First-principles data

## Y2ScIn3Al2N8 (space group Pm)
PET-MAD-S 1.6 (machine-learned potential) results
transverse acoustic velocity vT in polycrystalline form: 3.933 km s⁻¹
Debye temperature from elastic constants: 572.8 K

## Ni2Cu3Ag (space group Amm2, orthorhombic)
EAM (force field) results
transverse acoustic velocity vT in polycrystalline form: 1.825 km s⁻¹
Debye temperature from elastic constants: 262.8 K

## Sn2SiGeO8 (space group P1, triclinic)
SevenNet-0 (machine-learned potential) results
transverse acoustic velocity vT in polycrystalline form: 2.033 km s⁻¹
Debye temperature from elastic constants: 252.3 K

## ordered Sr0.375Ca0.625 (space group I4/mmm, tetragonal)
MACE-MPA-0 (machine-learned potential) results
transverse acoustic velocity vT in polycrystalline form: 1.769 km s⁻¹
Debye temperature from elastic constants: 163.6 K

## Cd9Zn2HgS12 (space group Cm, monoclinic)
Stillinger-Weber (force field) results
transverse acoustic velocity vT in polycrystalline form: 2.758 km s⁻¹
Debye temperature from elastic constants: 316.3 K

## Hf3ZrSi4Se2S2 (space group I4mm, tetragonal)
PET-OMAD-S (machine-learned potential) results
transverse acoustic velocity vT in polycrystalline form: 3.178 km s⁻¹
Debye temperature from elastic constants: 407.9 K

## ordered Hf0.25Zr0.75 (space group Imm2, orthorhombic)
PET-OMAD-S (machine-learned potential) results
transverse acoustic velocity vT in polycrystalline form: 2.010 km s⁻¹
Debye temperature from elastic constants: 238.7 K

## SrCaOsH6 (space group F-43m)
PW91 results
transverse acoustic velocity vT in polycrystalline form: 2.560 km s⁻¹
Debye temperature from elastic constants: 374.3 K

## Si3GeS4Se4 (space group P1, triclinic)
PET-OMAD-S+D3(BJ) (machine-learned potential) results
transverse acoustic velocity vT in polycrystalline form: 2.198 km s⁻¹
Debye temperature from elastic constants: 258.1 K

## Fe2NiAl3 (space group P-3m1)
EAM (force field) results
transverse acoustic velocity vT in polycrystalline form: 2.575 km s⁻¹
Debye temperature from elastic constants: 360.8 K

## HfPbGeSiO8 (space group P-1, triclinic)
SevenNet-0 (machine-learned potential) results
transverse acoustic velocity vT in polycrystalline form: 3.430 km s⁻¹
Debye temperature from elastic constants: 511.0 K

## Li3InCo2O6 (space group C2/m, monoclinic)
PET-OMat-S (machine-learned potential) results
transverse acoustic velocity vT in polycrystalline form: 3.209 km s⁻¹
Debye temperature from elastic constants: 508.6 K